Simulation summary

Formula	Space group	Method	ΔEf [eV atom⁻¹]
TiIrGe2	Pmn21	PBEsol	-0.47